Simulation summary

[r²SCAN+rVV10] orthorhombic In5MnPt6 in #71: density of electronic states g(E) within roughly 0.4 eV on either side of the Fermi level = 0.362 states/eV per atom, electron spin polarization in an energy window around E_F = -3.42 %, maximum site-projected spin moment = 4.273 μ_B
[DFT-PBEsol] tetragonal Mo2Co4PtGeSi4 in #107: density of electronic states g(E) within roughly 0.4 eV on either side of the Fermi level = 0.840 states/eV per atom, electron spin polarization in an energy window around E_F = -3.15 %, maximum site-projected spin moment = 0.556 μ_B
[DFT-r2SCAN] Ti4Ru2Fe4Ir2Zn3Ga in Fmm2, at 4 GPa: density of electronic states g(E) within roughly 0.4 eV on either side of the Fermi level = 0.613 states/eV per atom, electron spin polarization in an energy window around E_F = -53.43 %, maximum site-projected spin moment = 2.567 μ_B
[DFT-PBEsol] monoclinic TaV3Co4Ge4 in #6: density of electronic states g(E) within roughly 0.4 eV on either side of the Fermi level = 0.822 states/eV per atom
[DFT-PBEsol] Ta6NbWC4N4 in Fmm2, -1% uniaxial strain along [010]: density of electronic states g(E) within roughly 0.4 eV on either side of the Fermi level = 0.440 states/eV per atom, strain energy = 1.720 meV/atom, longitudinal stress in uniaxial tension (+) or compression (−) = -5.263 GPa
[vdW-DF-cx] tetragonal ordered Sr2Zn0.5Cd0.5 in #129: density of electronic states g(E) within roughly 0.4 eV on either side of the Fermi level = 0.764 states/eV per atom
[HISS] triclinic InPd4BiSb2 in #1: density of electronic states g(E) within roughly 0.4 eV on either side of the Fermi level = 0.315 states/eV per atom
[SCAN] tetragonal VPd in #123: density of electronic states g(E) within roughly 0.4 eV on either side of the Fermi level = 0.898 states/eV per atom